compound; symmetry; case; experiment; method; result
CdMg3O4; P-4m2; -; -; PET-OMat-S (machine-learned potential); cell volume per atom 13.3 Å³/atom
hexagonal lanthanum sesquioxide; -; -4.5% biaxial strain in the (11-20) plane, other dimensions held; unstrained La2O3 (P-3m1): static permittivity 30 (approximate); PBEsol; low-frequency dielectric constant 19.5
Sr2TiIrS6; I4/m; -; -; PBE; "length of lattice vector a 6.289 Å; lattice parameter c 10.57 Å; theoretical density 4.827 g/cm³; average nearest-neighbor distance 2.513 Å; shortest Ir–neighbor distance in the first coordination shell 2.358 Å; first-shell Ir bond distance (max.) 2.518 Å"
Mg2SnGeN4; Pc; +2% uniaxial strain along [001]; -; PBEsol; "first-shell Mg bond distance (max.) 2.135 Å; mean ε_trans -0.553 %"